LiAlS2 [P-3m1, no. 164] / PET-OMAD-S (machine-learned potential) / E_f: -1.3 eV atom⁻¹
Ga2SbBi [I-42d, no. 122] / r2SCAN+D4 / electronic DOS in a window of about ±0.4 eV centered on the Fermi energy: 0.043 states/eV per atom
Cd4AsPAt2 [I-4, no. 82] / GGA-PBEsol / electron band mass: 0.04 mₑ
Cd2Zn3S3Se2 [Imm2, no. 44], +2% biaxial strain parallel to (010) / r2SCAN+D3(BJ)-ATM / theoretical bandgap energy: 1.5 eV